First-principles data

According to r²SCAN, CaZr35 (space group P-6m2) has a computed VBM–CBM gap of 0.00 eV.
According to r2SCAN+rVV10, NbNi2Te3 (space group P21/m) has a computed VBM–CBM gap of 0.00 eV.
According to HSE, In4Hf3O12 (space group P-1) has a computed VBM–CBM gap of 4.28 eV.
According to r²SCAN, La2Ru3Os (space group R-3m) has a computed VBM–CBM gap of 0.00 eV.
According to HSE, YScRh2Te2 (space group Pmn21) has a computed VBM–CBM gap of 0.00 eV.
According to r2SCAN+rVV10, Ba2XeO6 (space group P-3m1) has a computed VBM–CBM gap of 2.54 eV.
According to HSE06+D3, ScSbS3 (space group Pnma) has a computed VBM–CBM gap of 2.04 eV.
According to HSE, vacancy-ordered double perovskite K2TiCl6 has a computed VBM–CBM gap of 3.39 eV.
At the r²SCAN level, La3Co (space group Pnma) shows a computed VBM–CBM gap of 0.00 eV. In the lab, it shows a band gap of 0 eV (D0_11, a metal, no gap).
At the HSE level, RaNiC2 (space group P4/nmm) shows a computed VBM–CBM gap of 0.96 eV.
According to HSE, CuIn2Al2F15 (space group P21/c) has a computed VBM–CBM gap of 3.67 eV.
According to DD-RSH-CAM with spin-orbit coupling, Li2Sr3CaY2Mg10N12 (space group P3m1) has a computed VBM–CBM gap of 2.23 eV.
According to HSE, Pr4O3I4 (space group Pmm2) (remark: 4f levels left out) has a computed VBM–CBM gap of 1.25 eV.
According to HSE, Sr4PdSe3 (space group P-6m2) has a computed VBM–CBM gap of 0.34 eV.
At the HSE level, MnIn2Ga8HfF36 (space group C2) shows a computed VBM–CBM gap of 3.77 eV.
At the r2SCAN+U level, MgV3O4 (space group I4/mmm) shows a computed VBM–CBM gap of 2.03 eV.